r2SCAN gives Sc2YN3 (P21/m) a K0 of 192 GPa.
PET-OMat-S+D3(BJ) (machine-learned potential) predicts that Ba6GeO8 (Fm-3m) has a K0 of 76 GPa.
SevenNet-l3i5 (machine-learned potential) predicts that ZnPtLa (P6₃/mmc, #194) (remark: doubtful: it relaxed to a cell whose proportions differ from the given one's by over 8%) has a K0 of 86 GPa.
SevenNet-l3i5 (machine-learned potential) predicts that Sc2HfN3 (I4/mmm) has a K0 of 230 GPa.